Within HSE06 on r²SCAN geometries, an O atom (of a hydroxyl; neighbours Zn at 2.04 Å (which has 4 O), Zn at 2.09 Å (5 O), In at 2.15 Å (6 O); H at 0.987 Å; 0.99 Å from the defect) at interstitial H (charge +1; as a hydroxyl; nearest metals Zn at 2.4 Å, Zn at 2.5 Å, Zn at 2.6 Å, In at 2.7 Å and Zn at 2.9 Å) in InGaZnO$_4$ with an amorphous structure (remark: such values missed their lab check; a learned potential made the glass; includes a lasting rearrangement of the glass) is found to have a C_Q(¹⁷O) of -5.19 MHz and an electric-field-gradient (EFG) asymmetry η of 0.61.

Within transition-state theory on r²SCAN+rVV10, the reaction [C2H3O2]* + WCl5 → Cl* + [C2H3O2]WCl4 at a full inhibitor layer of acetic acid (bound by AcOH + NH2* → C2H3O2* + NH3; 4.3 per nm²) on a-Si$_3$N$_4$ slab terminated by NH$_2$ (4.3 nm⁻²) and NH (4.3 nm⁻²) (cell footprint 1.16 nm², gas pressure set to 10 Pa) (remark: not checked against measurements; its edge-sharing tetrahedra may be unusually reactive; one patch of a glass that a learned potential made; the slab has a lower form; with estimated vibrations) is found to have a base-10 logarithm of the per-site net rate in s⁻¹ at 250 °C, assuming no competing reactions of -4.4, a base-10 logarithm of the per-site net rate in s⁻¹ at 400 °C, assuming no competing reactions of -3.5 and a base-10 logarithm of the per-site net rate in s⁻¹ at 550 °C, assuming no competing reactions of -3.0.